Q: What does unimolecular rate theory on ωB97M(2)//PBE0-D3(BJ) give for gaseous SiH3N(C(CH3)(NCH(CH3)2))(CH(CH3)2) (10 Pa in 100 Pa N2) (remark: the same calculation in ωB97M-V missed its lab check on main-group rates; faster routes may be missing)?
A: The common logarithm of the upper bound to the total one-step unimolecular thermal decomposition rate in s⁻¹ at 100 °C is -18.6, the common logarithm of the upper bound to the total one-step unimolecular thermal decomposition rate in s⁻¹ at 200 °C is -10.7, the common logarithm of the upper bound to the total one-step unimolecular thermal decomposition rate in s⁻¹ at 300 °C is -5.5, the common logarithm of the upper bound to the total one-step unimolecular thermal decomposition rate in s⁻¹ at 400 °C is -1.9 and the lower bound on the temperature at which the total one-step unimolecular decomposition rate reaches 0.01 s⁻¹ is 395 °C.

Q: What does rev-vdW-DF2//r2SCAN+rVV10 give for the reaction H2S(g) → S(surface) + H2(g) on S-covered Mo(100) at a coverage of 2.5 S atoms/nm², starting from the clean surface (0.79 nm² surface cell) (remark: r2SCAN+rVV10 missed its lab check; r2SCAN+rVV10's magnetism here may be an artefact)?
A: The integral reaction energy at this coverage, averaged from zero coverage is -3.59 eV.

Q: What does r2SCAN meta-GGA give for N_O in amorphous In-Ga-Zn-O (In:Ga:Zn = 2:1:2) (charge 0, with N bonded to Ga at 1.85 Å, Zn at 1.93 Å, In at 2.12 Å) (remark: a learned potential made the glass)?
A: The QTAIM charge of that N atom is -1.17 e.

Q: What does r2SCAN+rVV10//rev-vdW-DF2 give for SiCl3OH adsorbed on Si-terminated Mo5Si3(110) (remark: the same calculation in rev-vdW-DF2 missed its lab check on binding energies)?
A: The adsorption free energy in the harmonic approximation at 200 °C and 10 Pa is 0.77 eV, the adsorption free energy in the harmonic approximation at 300 °C and 10 Pa is 1.02 eV and the adsorption free energy in the harmonic approximation at 400 °C and 10 Pa is 1.27 eV.

Q: What does rev-vdW-DF2 give for Co(0001) slab with an OH adsorbate layer (surface cell area 0.85 nm²) (remark: at best metastable in rev-vdW-DF2)?
A: The work function at an adsorbate density of 11.8 nm⁻² is 4.32 eV, the mean net charge per adsorbate from Bader analysis, coverage 11.8 per nm² is -0.55 e, the work function at an adsorbate density of 14.1 nm⁻² is 4.50 eV and the mean net charge per adsorbate from Bader analysis, coverage 14.1 per nm² is -0.53 e.

Task: estimate the PBE0-D3(BJ)//ωB97X-D3(BJ) result for electron-impact ion-pair formation from gas-phase HfF4(C2H4) producing HfF4⁻ and C2H4⁺ (remark: not checked against measurements).
Answer: thermochemical threshold at 0 K 10.13 eV

Q: What does r2SCAN+rVV10 give for GeH4 on clean NiAl(110) (coverage 1.08 per nm², reacted: split into GeH3 (on Ni) and H (on Ni), 1 Ge-H bond opened) (remark: this method missed its lab check; other products may be lower)?
A: The reaction energy for chemisorption from the gas, with reaction at the surface (negative = exothermic) is -1.41 eV.

Q: What does B3LYP-D4/C-PCM give for the first transition state in the aqueous cleavage of the Si-O bond of SiH(OSiH3)2-OSiH3 (a cluster model of hydrogen silsesquioxane) by water (helped by H3PO4) (3 further explicit waters, etchant at 1 mol/L, associative path; at this point: Si-O forms)?
A: The length of the Si–O bond to the leaving group is 1.658 Å, the abs(ν_imag) is 76 1/cm, the Si-O distance (forming bond) is 2.264 Å and the angle between the forming bond and the leaving-group bond is 85 degrees.

Task: estimate the r2SCAN meta-GGA result for a Zn atom (bonded to 4 O; 3.90 Å from the defect) at interstitial H (charge -1; as a hydroxyl; nearest metals Zn at 2.5 Å, Zn at 2.6 Å, Ga at 2.9 Å, In at 3.4 Å and Ga at 3.5 Å) in amorphous InGaZnO_x (In/Ga/Zn molar ratio 1/1/2) (remark: such values missed their lab check; a learned potential made the glass; metals trap two of the electrons, and in HSE06 such forms are almost never as stable as charge +1).
Answer: ⁶⁷Zn quadrupolar coupling constant C_Q 23.3 MHz and asymmetry parameter of the nuclear quadrupole interaction 0.62

Task: estimate the r2SCAN meta-GGA result for wurtzite AlN with Gd on 16.7% of the cation sites ((0001) film at -1% biaxial strain, one quasi-random Al40Gd8N48 cell, lowest unconstrained path found for polarization reversal in 48 formula units) (remark: not checked against measurements).
Answer: activation barrier for ferroelectric switching 61.0 meV per formula unit

Q: What does r2SCAN-D4//ωB97X-D3(BJ) give for the gas-phase reaction e + TiCl → Cl⁺ + Ti + 2e (remark: not checked against measurements; a ground state's spin is unsure)?
A: The thermochemical threshold at 0 K is 18.18 eV.

Q: What does rev-vdW-DF2//r2SCAN+rVV10 give for AlEt3 adsorbed on bare monoclinic HfO2(-111) (associative (non-dissociative) adsorption at 0.76 nm⁻²) (remark: not checked against measurements; counts from the monomer, though the vapour can be largely dimers)?
A: The binding energy to the surface (negative if bound) is -2.23 eV.

Q: What does ωB97M-V//r2SCAN+rVV10 give for the reaction [C2H3O2]* + Ru(PhEt)(Et-chd) → [C2H3O2]Ru(PhEt)* + Et-chd (Ru(PhEt)(Et-chd) = (1-ethyl-1,4-cyclohexadiene)(ethylbenzene)ruthenium) at a full inhibitor layer of acetic acid (bound by AcOH + NH2* → C2H3O2* + NH3; 4.3 per nm²) on NH2/NH-terminated amorphous Si3N4 (4.3 NH2/nm², 4.3 NH/nm²) (1.16 nm² supercell) (remark: not checked against measurements; its edge-sharing tetrahedra may be unusually reactive; one patch of a glass that a learned potential made; the slab has a lower form)?
A: The reaction energy to the fully separated products, referenced to the separated reactants is 2.00 eV.

Q: What does RPBE + dilute-defect thermodynamics with r2SCAN vibrations give for an Al monovacancy (v_Al) in Al3V (vanadium trialuminide) (#139) (D022, mult. 4, site sym. -4m2) (remark: the same calculation in r2SCAN missed its lab check on diffusion in compounds)?
A: The log10 of the equilibrium defect concentration per lattice site at 400 °C in the stoichiometric crystal is -13.3, the log10 ceq (per lattice site) at 400 °C, Al-rich by 0.2 at.% is -15.2 and the log10 ceq (per lattice site) at 400 °C, V-rich by 0.2 at.% is -11.9.

Q: What does HSE06 on r2SCAN geometries give for an O atom (bonded to 1 In and 2 Ga at 1.81 to 2.39 Å) in low-density amorphous InGaZnO4 (4.75 g/cm³) (pristine, quenched model 2) (remark: such values missed their lab check; a learned potential made the glass)?
A: The ¹⁷O C_Q is 5.64 MHz.

Task: estimate the DD-r2SCAN result for a substitutional Ge impurity at the Al site (Ge_Al) in wurtzite aluminum nitride (ground-state structure at each charge state q) (remark: not checked against measurements).
Answer: (+1/-1) transition level above the valence band 5.40 eV, pressure coefficient of the (+1/-1) charge transition level with respect to the valence band edge 27 meV/GPa and pressure coefficient of the energy separation from the (+1/-1) level up to the CBM 17 meV/GPa

Task: estimate the ωB97M-V/SMD//B3LYP-D4 with 12 explicit outer waters result for the aqueous equilibrium [B(OH)4]⁻ + H3PO4 ⇌ [B(HPO4)(OH)2]⁻ + 2 H2O (ligand, in any protonation state: phosphate) (remark: not checked against measurements, and ωB97M-V/SMD's mean absolute error on binding constants is 1.8 log units).
Answer: log K at 25 °C 5.6 and standard reaction Gibbs energy at 25 °C -31.7 kJ/mol

Task: estimate the HSE06 hybrid DFT result for oxygen vacancy in amorphous Ga–Zn–O (Ga:Zn = 2:1) (168-atom supercell, sample 8) (remark: a learned potential made the glass; not checked against measurements; the RPA puts such levels lower in energy; corrected for the glass's own relaxation).
Answer: energy separation EC − ET for the +2/0 transition between the lowest-energy sites of the two charge states 0.50 eV

Task: estimate the HSE06 hybrid DFT result for the O–C complex (O_i–C_Si) in α-quartz silica (#154) (charge -1, spin 1/2, about C1 symmetry, nucleus: O with 2 Si at 1.58 to 1.71 Å, 2.34 Å from the atom with the most spin) (remark: this charge is never the stable one).
Answer: ¹⁷O HFC principal value Aii (lowest in magnitude) -9.40 MHz, ¹⁷O principal hyperfine coupling constant (middle by magnitude) -9.60 MHz, ¹⁷O HFC principal value Aii (greatest in magnitude) -30.5 MHz and core contribution to the ¹⁷O Fermi contact term 5.21 MHz

Q: What does r2SCAN+rVV10 give for a 180° domain wall on the (010) plane of Pca2_1 Hf0.5Zr0.5O2 (with the tetragonal pattern reversed and the polar layers shifted by half a cell, cations ordered in planes that alternate along c, at -2% biaxial strain across the polar axis) (remark: not checked against measurements)?
A: The calculated band gap Eg (of a single domain, on the supercell's k-mesh) is 4.52 eV, the calculated band gap Eg (with the walls, on the supercell's k-mesh) is 3.87 eV, the valence band edge relative to the single-domain value is 0.48 eV and the conduction band offset relative to a single domain is -0.17 eV.

Q: What does r2SCAN+rVV10 give for wurtzite GaN with Be on 2.08% of the cation sites and O on 2.08% of the anion sites (zero stress, one Ga47BeN47O special quasirandom structure (SQS))?
A: The unit-cell volume per cation site is 22.48 Å3, the c/a ratio is 1.627 and the mean internal coordinate u is 0.3764.

Q: What does r2SCAN meta-GGA give for a single layer of SnS-type GeSe (at -1% biaxial strain, in a form with the polar displacement turned along the zigzag axis, on the polar form's lattice) (remark: not checked against measurements; the gap closes away from the polar form, so it's sensitive to the k-mesh)?
A: The total energy minus that of the polar form is 671.24 meV per 4-atom cell.

Q: What does rev-vdW-DF2 give for the dissociation of adsorbed NBN into adsorbed BN and N on Ru(0001) (remark: this method missed its lab check)?
A: The activation energy from the adsorbed reactant is 1.22 eV.

Q: What does r2SCAN on HSE06 geometries give for N on O's site in HfSiO4 (I41/amd) (charge +3, spin 1, about C1 symmetry, nucleus: O with 1 N at 1.29 Å, 1 Si at 1.77 Å and 1 Hf at 2.68 Å, 1.29 Å from the atom with the most spin) (remark: this charge is never the stable one; a lower, rearranged state exists; in a test radical the isotropic part was over 25% off the all-electron value)?
A: The Fermi contact hyperfine coupling a_iso of ¹⁷O is -27.3 MHz and the oxygen-17 anisotropic hyperfine constant b, defined by A∥ = a + 2b is 13.6 MHz.

Task: estimate the HISS result for an O vacancy near the interface of amorphous La2O3 on amorphous HfO2 (3.5 Å into the amorphous La2O3 from interface 2, at a site bonded to 4 La, Fermi level at the VBM of amorphous La2O3, against O2 molecules) (remark: one site in one model; a nearby site is lower; a lower state of another sort isn't counted; not converged with the cell's size; a lower structure may be missing; not checked against measurements).
Answer: defect formation energy in charge state +2 -2.00 eV

Q: What does rev-vdW-DF2 give for the reaction CH3N* → CH2N* + H* on Si-terminated hexagonal MoSi2(10-11) (remark: not checked against measurements)?
A: The ΔrE for separately adsorbed species is 0.25 eV.

Q: What does transition-state theory on r2SCAN+rVV10 (no better than guessing on published processes) give for the initial uptake of RuO4 after the inhibitor pyridine (100 Pa; a full layer wherever it stays) on bare (100)-oriented TiN relative to amorphous Si3N4 with surface group densities of 4.3 nm⁻² for NH2 and 4.3 nm⁻² for NH (precursor pressure of 10 Pa) (remark: this method missed its lab check on sticking probabilities; first steps on ideal surfaces, not a film's selectivity; one patch of a glass that a learned potential made; the limits are for a further step that takes 1 s or no time; the slab has a lower form; this approach missed its lab check on selectivity; uptake on TiN(100) may be too high)?
A: The lower limit of log10 of the uptake rate on TiN(100) over that on Si3N4 at 150 °C is 7.5, the lower limit of log10 of the uptake rate on TiN(100) over that on Si3N4 at 250 °C is 6.9, the lower limit of log10 of the uptake rate on TiN(100) over that on Si3N4 at 350 °C is 6.4, the upper bound of the log10 uptake-rate ratio of TiN(100) to Si3N4 at 150 °C is 10.4, the upper bound of the log10 uptake-rate ratio of TiN(100) to Si3N4 at 250 °C is 9.2 and the upper bound of the log10 uptake-rate ratio of TiN(100) to Si3N4 at 350 °C is 8.4.

Q: What does r2SCAN + T-matrix and Boltzmann transport give for a substitutional Hf impurity at the Be site (Hf_Be) in wurtzite beryllium oxide (defect charge +2, conc. 1E20 cm-3, w/o free-carrier scattering, directional avg.) (remark: this method missed its lab check on dopants that give free carriers; the defect's scattering is probably a little low; rough, as an atom is too loosely held to be harmonic)?
A: The kL (T = 200 K) is 126 W/(m·K), the kL (T = 400 K) is 106 W/(m·K) and the kL (T = 600 K) is 80.4 W/(m·K).

Q: What does PBE0-D3(BJ)//ωB97X-D3(BJ) give for the gas-phase dissociative electron attachment e⁻ + SO2H2 → S(O)H2 + O⁻ (remark: not checked against measurements)?
A: The thermochemical threshold at 0 K is 2.98 eV.

Q: What does r2SCAN meta-GGA give for amorphous HfO2 with one added Co atom (EF at midgap) (remark: not checked against measurements; a learned potential made the glass)?
A: The stable charge state q is 2 e.

Task: estimate the HSE06 on r2SCAN+rVV10 geometries result for Ca-doped wurtzite ZnO with Ca on 8.33% of cation sites (stress-free, single Zn44Ca4O48 special quasirandom structure, collective polarization reversal through the hexagonal-BN-like intermediate) (remark: not checked against measurements).
Answer: activation barrier for ferroelectric switching 115.6 meV per formula unit

Q: What does RPBE//rev-vdW-DF2 give for CHCCH* decomposition to CHC* + CH* on an Si-terminated PtSi(011) slab with axes labelled so that b < a < c?
A: The activation energy from the adsorbed reactant is 2.97 eV.